DFT results

1. bare platinum(111), tricarbonyl(1,3-cyclohexadiene)ruthenium adsorbed, A = 1.07 nm² per cell: RPBE//r²SCAN+rVV10 (remark: not checked against measurements; its electronic state is in doubt; the adsorbed molecule has a nearly broken bond) molecular adsorption energy (negative if bound) -0.09 eV